r2SCAN+rVV10 predicts that the reaction Hf(NMe2)4 → C8H23HfN4* + H* (by C-H scission; Hf(NMe2)4 = tetrakis(dimethylamido)hafnium) at a full inhibitor layer of (dimethylamino)trimethylsilane (bound by SiMe3(NMe2) → SiC5H14N* + ½ H2; 2.0 per nm²), less one molecule per cell, on bare Co(0001) (1.47 nm² cell) (remark: an unconfirmed saddle) has a reacting C···H separation at the transition state of 1.70 Å, a reacting H···Co separation at the transition state of 1.65 Å and a reacting C···Co separation at the transition state of 2.42 Å.